{"compound": "aqueous hydrolysis of the Si-N bond of Si(OSiH3)(NH2)2-NHSiH3 (SiON cluster model) assisted by H3PO4", "system": "3 additional explicit water molecules, 1 M etchant, associative mechanism", "method": "LC-ωPBE-D3(BJ)/SMD//B3LYP-D4", "remark": "this method missed its lab check", "Gibbs free energy of intermediate 7 (adduct) relative to the separated reactants at 25 °C [kJ mol⁻¹]": -16.4, "Gibbs energy of the eighth transition state relative to the separated reactants (Si-N breaks, 25 °C) [kJ/mol]": 6.7, "G(product complex) − G(separated reactants) at 25 °C [kJ mol⁻¹]": -78.9}
{"compound": "dissociative attachment process e + SnCl(OH)2 → Cl + Sn(OH)2⁻ in the gas phase", "method": "r2SCAN-D4//ωB97X-D3(BJ)", "remark": "not checked against measurements", "Eth (thermochemical, 0 K) [eV]": 1.42}
{"compound": "amorphous oxide of Ga and Zn in the atomic ratio 5:1", "system": "Zn atom (bonded to 4 O; 3.95 Å from the defect) at an O vacancy holding two H (charge 0; as two H on metals; the missing O was bonded to 2 Ga and 2 Zn; nearest metals Zn at 1.8 Å, Ga at 2.0 Å, Ga at 2.1 Å, Zn at 2.3 Å and Ga at 3.3 Å)", "method": "LAK on r2SCAN geometries", "remark": "such values missed their lab check; a learned potential made the glass", "electric quadrupole interaction constant C_Q(⁶⁷Zn) [MHz]": -13.4}
{"compound": "gaseous silicon tetrafluoride (SiF4)", "system": "F atom (bonded to Si; one of 4 alike), isolated gas-phase molecule", "method": "PBEsol ΔSCF on r2SCAN+rVV10 geometries", "F 1s BE (vs. E_vac, one-point calibration to experiment) [eV]": 694.52, "ΔBE(F 1s) vs. F bonded to H in HF(g) [eV]": 0.22}